Simulation summary

r2SCAN+rVV10 gives amorphous Ge33Te47Se20 (remark: a learned potential made the glass; this method failed its lab check; its conductivities tend to be low) a thermal conductivity (Allen-Feldman, 600 K) of 0.131 W/(m·K).
r2SCAN+rVV10 gives Ta2O5-Sc2O3 glass (molar ratio 56:44) (remark: a learned potential made the glass; this method failed its lab check; its conductivities tend to be low) a thermal conductivity (Allen-Feldman, 600 K) of 0.994 W/(m·K).
r2SCAN+rVV10 gives TiO2-Nb2O5-Bi2O3 glass (molar ratio 70.1:16.9:13) (remark: a learned potential made the glass; this method failed its lab check; its conductivities tend to be low) a thermal conductivity (Allen-Feldman, 600 K) of 1.03 W/(m·K).
r2SCAN+rVV10 gives ZnO-Ga2O3-GeO2 glass (molar ratio 49.1:17:33.9) (remark: a learned potential made the glass; this method failed its lab check; its conductivities tend to be low) a thermal conductivity (Allen-Feldman, 600 K) of 0.872 W/(m·K).
r2SCAN+rVV10 predicts that Se54As25Te21 glass (remark: a learned potential made the glass; this method failed its lab check; its conductivities tend to be low) has a thermal conductivity (Allen-Feldman, 100 K) of 0.135 W/(m·K), a thermal conductivity (Allen-Feldman, 150 K) of 0.141 W/(m·K), a thermal conductivity (Allen-Feldman, 200 K) of 0.143 W/(m·K), a thermal conductivity (Allen-Feldman, 250 K) of 0.145 W/(m·K), a thermal conductivity (Allen-Feldman, 400 K) of 0.146 W/(m·K) and a thermal conductivity (Allen-Feldman, 500 K) of 0.146 W/(m·K).
r2SCAN+rVV10 predicts that Se82Ga9S9 glass (remark: a learned potential made the glass; this method failed its lab check; its conductivities tend to be low) has a thermal conductivity (Allen-Feldman, 100 K) of 0.125 W/(m·K), a thermal conductivity (Allen-Feldman, 150 K) of 0.131 W/(m·K), a thermal conductivity (Allen-Feldman, 200 K) of 0.133 W/(m·K), a thermal conductivity (Allen-Feldman, 250 K) of 0.135 W/(m·K), a thermal conductivity (Allen-Feldman, 400 K) of 0.136 W/(m·K) and a thermal conductivity (Allen-Feldman, 500 K) of 0.136 W/(m·K).
r2SCAN+rVV10 predicts that GeO2-doped SiO2 glass (10 mol% GeO2) (remark: a learned potential made the glass; this method failed its lab check; its conductivities tend to be low) has a thermal conductivity (Allen-Feldman, 600 K) of 1.04 W/(m·K).
r2SCAN+rVV10 predicts that amorphous Bi58Hf24Ta18 oxide (remark: a learned potential made the glass; this method failed its lab check; its conductivities tend to be low) has a thermal conductivity (Allen-Feldman, 600 K) of 0.688 W/(m·K).